Calculations on the (11-20) surface of Y2Ni2Se in R-3m (7.8 Å thick layer) with r2SCAN+rVV10 (remark: doubtful: it includes the strain energy of another functional's geometry) yield a surface energy of 1.6 J/m². Calculations on the (11-20) surface of BaVF6 in R-3m (3.7 Å thick layer) with MACE-MPA-0+D3(BJ) (machine-learned potential) yield a surface energy of 0.4 J/m². With LDA, we obtain for the (100) surface of CoCrAs2 in Pmn21 (3.5 Å thick layer) (remark: doubtful: it includes the strain energy of another functional's geometry) a surface energy of 1.1 J/m². With r2SCAN-L, we obtain for the (101) surface of Ta3Nb2Au in P4/mmm (12.6 Å thick layer) (remark: doubtful: it includes the strain energy of another functional's geometry) a surface energy of 2.3 J/m². With HSE06, we obtain for the (10-10) surface of CaIrSn in P-62m (6.2 Å thick layer) (remark: doubtful: it includes the strain energy of another functional's geometry) a surface energy of 1.1 J/m². Calculations on the (010) surface of Pd3Sb2 in Ibam (21.7 Å thick layer) with r2SCAN+rVV10 yield a surface energy of 0.8 J/m². With HSE06, we obtain for the (010) surface of SrAl2TiO6 in C2/c (11.0 Å thick layer) (remark: doubtful: it includes the strain energy of another functional's geometry) a surface energy of 2.1 J/m². With HSE06, we obtain for the (100) surface of Nb6VPd in I4/mmm (11.4 Å thick layer) (remark: doubtful: it includes the strain energy of another functional's geometry) a surface energy of 2.3 J/m². With HSE06, we obtain for the (110) surface of NbW2Ge2Si4 in I4mm (9.2 Å thick layer) (remark: doubtful: it includes the strain energy of another functional's geometry) a surface energy of 2.3 J/m². Calculations on the (10-10) surface of NaHoS2 in R-3m (4.5 Å thick layer) with PBEsol (remark: not the ground state) yield a surface energy of 0.8 J/m². With r2SCAN+SOC, we obtain for the (100) surface of TaVSi in P4/nmm (15.8 Å thick layer) a surface energy of 2.9 J/m². With r2SCAN, we obtain for the (11-20) surface of ScMoO2 in R-3m (10.6 Å thick layer) (remark: doubtful: the cells may differ in a second way, such as a distortion that only some of them made, so their differences needn't come from the stated change) a surface energy of 0.3 J/m². Calculations on the (110) surface of Ti5NiGa4 in P4/mmm (5.9 Å thick layer) with PBEsol yield a surface energy of 1.8 J/m². Calculations on the (110) surface of Sc3RhNi2 in P4/mmm (4.4 Å thick layer) with PET-OMat-S (machine-learned potential) yield a surface energy of 1.2 J/m². Calculations on the (11-20) surface of TiNbNi2Zn2 in P-3m1 (8.5 Å thick layer) with r2SCAN+rVV10 yield a surface energy of 2.6 J/m². With MEAM (force field), we obtain for the (001) surface of Mn6FeCo5 in Immm (5.9 Å film) a surface energy of 1.8 J/m².